Calculated properties

Hf2TeSe (Imma) by r2SCAN meta-GGA (remark: doubtful: it includes the strain energy of another functional's geometry) → enthalpy of mixing ΔH_mix from the P4/nmm end members HfTe and HfSe 7.738 meV/atom